Calculated properties

With r2SCAN, we obtain for an O atom (bonded to 2 Ga and 1 Zn; 2.76 Å from the defect) (the higher in coupling of 2 such) at an O vacancy (charge 0; the missing O was bonded to 1 In and 2 Ga; nearest metals Ga at 1.6 Å, Ga at 1.8 Å, In at 2.5 Å, Ga at 3.0 Å and Zn at 3.2 Å) in amorphous In-Ga-Zn oxide (In:Ga:Zn = 1:3:2) (remark: such values missed their lab check; a learned potential made the glass) a C_Q (e²qQ/h) of ¹⁷O of 5.53 MHz and an electric-field-gradient (EFG) asymmetry η of 0.17.
Calculations on C54 TiSi2 with Co substituted on Ti sites at the (131) twin boundary (one solute atom per 0.73 nm², with a the shortest axis and c the longest) with PBEsol (remark: not checked against measurements) yield a Rice-Wang embrittlement energy per solute atom, signed negative for embrittlers and positive for cohesion enhancers, solute not redistributed after cleavage of -0.36 eV.
Calculations on the reaction B-O + HCl → B-Cl + H-O of one molecule with one B-O bond in borosilicate glass (Si30B8O72 model, Si:B = 15:4) (at one 1.36 Å bond picked as typical, with the attacked B bonded to 3 O, and the leaving O to 1 B and 1 Si at an angle of 149° to the bond) with r²SCAN+rVV10 (remark: the glass is a bond-switching model; the attacked bond doesn't fully break) yield a ZPE correction to the TS energy (relative to the gas-phase molecule and the empty glass) of 0.02 eV and a ΔE_ZPE for the reaction (starting from the free gas and the empty glass) of 0.12 eV.
Calculations on the solution-phase equilibrium [TeO(C2H4NO2)(OH)4]⁻ ⇄ [TeO2(C2H4NO2)(OH)3]²⁻ + H⁺ (solvent: water) (ligand, in any protonation state: glycinate) with ωB97M-V/SMD//B3LYP-D4 with 12 explicit outer waters (remark: this method missed its lab check; the method's mean absolute error on like measurements is 1.6 log units) yield an acid dissociation constant (pKa) at 25 °C of 8.5 and a ΔrG° at 25 °C of 48.4 kJ/mol.
With binary-encounter-Bethe (BEB) theory on G0W0 levels//ωB97X-D3(BJ), we obtain for gaseous MgCl(OH) (name: chloro(hydroxo)magnesium) (remark: this method missed its lab check) a maximum total electron-impact ionization cross section of 8.21 Å².
Calculations on a 3-atom Ag cluster on monolayer 1T-SnS2 (unreacted with the surface) with PBEsol (remark: the same calculation in r2SCAN+rVV10 missed its lab check) yield a ΔE(upright or heaped − flat-lying) of -0.49 eV.
With HSE06, we obtain for a regular As-As bond with added H and F near the interface of Al2O3 on As-terminated In0.5Ga0.5As(001) (1.2 Å into the In0.5Ga0.5As from interface 1, the upper As-terminated (001) face of In0.5Ga0.5As against Al2O3) (remark: one site in one model) a spin-only total magnetic moment of the supercell, charge state 0 of 0.00 μB.
Calculations on the reaction Rh(MeCp)(chd)* → Rh(chd)* + (MeCp)* on Rh(111) precovered with 1.3 (MeCp) per nm² (1.57 nm² cell, chd: 1,3-cyclohexadiene) with optB88-vdW//rev-vdW-DF2 (remark: the same calculation in rev-vdW-DF2 missed its lab check on clean surfaces' barriers; the saddle is mainly another motion than the bond's breaking) yield an intrinsic activation energy of the surface step, from the adsorbed reactant of 0.64 eV.